First-principles data

formula & space group & method & result \\
\hline
Sr2Ni3P3 & No. 71 & DFT (r2SCAN) & unscreened Drude plasma energy 3.08 eV; smallest eigenvalue of the unscreened plasma frequency tensor 2.00 eV; lowest bulk plasmon energy 15.82 eV; absorptance averaged over the solar spectrum in the opaque limit 51 %; luminous transmittance of a 10 nm thick film 36 %; bandwidth of hyperbolic dispersion 0.00 eV \\
Ca3Pd3Al8 & No. 12 & DFT (r2SCAN) & single-crystal elastic constant C11 150 GPa; single-crystal elastic constant C12 39.0 GPa; single-crystal elastic constant C13 46.2 GPa; single-crystal elastic constant C22 167 GPa; single-crystal elastic constant C23 60.4 GPa; single-crystal elastic constant C33 152 GPa \\
Rb2LiLuF6 & No. 225 & DFT (r2SCAN) & formation energy per atom -3.59 eV per atom \\
TiFeSb & No. 62 & DFT (r2SCAN) & DOS(EF) 0.38 per eV per atom \\
La3AlVS7 & No. 173 & r2SCAN+SOC & magnetocrystalline anisotropy K -0.033 MJ/m³; magnetocrystalline anisotropy energy -0.056 meV per magnetic atom \\
MnInF3 & No. 221 & hybrid DFT (HSE06) & computed Eg^dir 3.94 eV \\
Sr(SH)2·2H2O & No. 12 & r2SCAN+rVV10 & effective mass of electrons 0.42 m₀ \\
MgSe2O6F2 & P-3 & r2SCAN+rVV10 shifted to the HSE06 gap & refractive index n (λ → ∞) 1.61; optical dielectric constant 2.60; real part of the complex refractive index at 589 nm 1.63; Δn(λ → ∞) 0.110; optical anisotropy Δn (589 nm) 0.116; Abbe coefficient 53 \\